Simulation summary

Calculations on the point defect C(O) in delafossite AgAlO2 (R-3m) (μi fixed by the host's decomposition phases) with r²SCAN with HSE06 band edges yield a formation energy with Fermi level at valence band top (charge +4) of 8.70 eV, a formation energy with Fermi level at valence band top (charge +3) of 9.18 eV, a formation energy with Fermi level at valence band top (charge +2) of 9.18 eV, a formation energy with Fermi level at valence band top (charge +1) of 8.68 eV, a formation energy with Fermi level at valence band top (charge 0) of 9.60 eV and a formation energy with Fermi level at valence band top (charge -1) of 11.92 eV.